compound  space group  case  method  remark  surface energy γ [J/m^2]  measured
ullmannite-type NiSbSe(001) surface  -  9.0 Å thin film  DFT-r2SCAN  doubtful: it includes the strain energy of another functional's geometry  0.5  -
TiWO5(100) surface  #31  3.8 Å thin film  PET-OMAD-S (machine-learned potential)  -  0.5  -
rock-salt ZrC(001) surface  -  4.7 Å thin film  PET-OMAD-S (machine-learned potential)  -  1.8  ZrC (Fm-3m): mean surface energy 0.9 J/m²
Pt2GeSi(100) surface  #31  7.3 Å thin film  DFT-PBE  -  1.2  -
AlIn2Ga3As6(10-10) surface  #157  18.4 Å thin film  PET-MAD-S 1.6 (machine-learned potential)  -  0.5  -
Mg2AgSn2(001) surface  #141  5.2 Å thin film  PET-OMat-S (machine-learned potential)  -  0.6  -
L12 Fe3Ni(111) surface  -  10.0 Å thin film  PET-OMat-S (machine-learned potential)  -  2.3  -
GeAlAsSe(110) surface  #123  16.4 Å thin film  DFT-PBE  doubtful  0.2  -
SrInAl2Sb(11-20) surface  #156  4.5 Å thin film  DFT-PBEsol  -  0.5  -
RuCo5(001) surface  #10  12.4 Å thin film  DFT-r2SCAN  doubtful: it includes the strain energy of another functional's geometry  2.5  -
rock-salt BaO(001) surface  #225  5.5 Å thin film  rigid-ion Morse (force field)  -  0.6  -
MgTaN2  P4/mmm  (110) surface, 4.4 Å film  DFT-r2SCAN  -  1.3  -
CoPdNi(100) surface  #107  6.6 Å thin film  EAM (force field)  -  1.9  -
Li2VAlO4  Pmmn  (100) surface, 6.1 Å film  PET-OMat-S (machine-learned potential)  -  0.6  -
Ir3Pt(010) surface  #59  7.7 Å thin film  DFT-PBE  doubtful: it includes the strain energy of another functional's geometry  2.6  -
In2CS(11-20) surface  #160  5.7 Å thin film  DFT-PBEsol  -  0.9  -